First-principles data

Compound, System, Method, Remark, ECN of B, max. B displacement from ideal site [Å], max. O displacement from ideal site [Å], Average distance from H to its bonded neighbors [Å], Shortest nearest-neighbour bond length at H sites [Å], ECN of H
rutile TiO2 with 1 B for Ti and 1 interstitial H in 16 formula units, "lowest arrangement found, stress-free, space group P1", r2SCAN+rVV10, not checked against measurements; the rutile cell can't hold a distortion that may lower it, 3, 1.17, 0.31, 0.981, 0.981, 1